Simulation summary

With r2SCAN ΔSCF on r2SCAN+rVV10 geometries, we obtain for a Cl atom (in C3H8ClOSi; bonded to Si) of the adsorbed product of the step O-Si(nPr)Cl2* + H2O → O-Si(nPr)Cl(OH)* + HCl (earlier: Si(nPr)Cl3 binds at O-H and loses Cl as HCl) on (101) face of alpha-cristobalite SiO2 carrying 4.9 hydroxyls per square nanometre as single silanols (adsorbed at an areal density of 0.61/nm²) (remark: not checked against measurements; the product may have lower forms) a core-level Cl 2p3/2 binding-energy shift (relative to Cl bonded to Si in gaseous Si(nPr)Cl3) of -0.72 eV, an initial-state part of the Cl 2p3/2 shift (relative to Cl bonded to Si in gaseous Si(nPr)Cl3) of -0.16 eV and a final-state (screening) part of the Cl 2p3/2 shift (relative to Cl bonded to Si in gaseous Si(nPr)Cl3) of -0.56 eV.